| crystal | space group | system | functional | remark | result |
|---|---|---|---|---|---|
| orthorhombic ScRhPtPd | No. 47 | - | PBEsol+DMFT | - | maximum PM-phase persistent d-shell moment 0.158 Bohr magnetons; largest instantaneous d-shell moment m_inst 1.198 Bohr magnetons; mass enhancement factor 1.128 |
| rhombohedral CsMgZnBO₃Br₂ | No. 146 | - | PBE0 | - | volume per atom 25.4 A^3/atom |
| tetragonal MgBeSe₂ | No. 122 | - | SG4 | - | ⟨ε∞⟩ 5.629; directionally averaged long-wavelength refractive index 2.373; birefringence (ne − no) -0.010 |
| CrCo4 | I4/m | - | DFT (PBEsol) | doubtful | vt (polycrystal) 3.798 km s⁻¹; Debye temperature ΘD from the average sound velocity 577.0 K |
| tetragonal Ti₄Ni₄In₂BiSb | No. 82 | -1.5% biaxial strain in the (001) plane | r2SCAN+SOC | - | E_strain 6.393 meV/atom; ⟨σ∥⟩ (tension positive) -3.993 GPa |
| InB4NAs4 | R3m | - | r2SCAN+SOC | - | formation enthalpy -0.13 eV per atom |
| Ca2SCl2 | P-3m1 | - | TASK | - | conduction-band effective mass 0.75 mₑ |
| orthorhombic Ca₂AlSi₃ | No. 44 | - | r2SCAN meta-GGA | - | D(E) averaged from about 0.2 eV below to about 0.2 eV above EF 0.288 states/eV per atom; Drude plasma energy ħω_p averaged over directions 4.185 eV; direction-averaged ρλ 20.16 10⁻¹⁶ Ω m² |
| tetragonal Fe₂PtPd | No. 123 | +2.4% biaxial strain in the (001) plane | HSE06 hybrid DFT | - | volume per atom 14.5 A^3/atom |
| CuAu | Pmma | - | EAM (force field) | - | lowest optical phonon frequency at Γ (imaginary shown as negative) 59.13 cm⁻¹ |
| orthorhombic RbKPdBr₄ | No. 47 | +3.38% shear strain between [001] and [100] | DFT (PBEsol) | doubtful | ⟨ε∞⟩ 3.124; directionally averaged long-wavelength refractive index 1.768 |
| tetragonal Hg₄S₂SeTe | No. 121 | - | DFT (PBEsol) | - | volume per atom 28.4 A^3/atom |
| tetragonal AuAlS₂ | No. 122 | - | HSE06 hybrid DFT | - | theoretical band gap 1.90 eV |
| cubic TiPd₂In | No. 225 | - | BEEF-vdW | - | elastic stiffness constant C44 62.30 GPa; polycrystalline Poisson's ratio ν (Hill average) 0.392 |
| RuCu4 | R-3m | - | HSE06 hybrid DFT | - | theoretical band gap 0.00 eV |
| orthorhombic Cs₃Na₃H₄F₂ | No. 38 | - | vdW-DF2 | - | hole effective mass mh* harmonically averaged over directions 1.506 mₑ |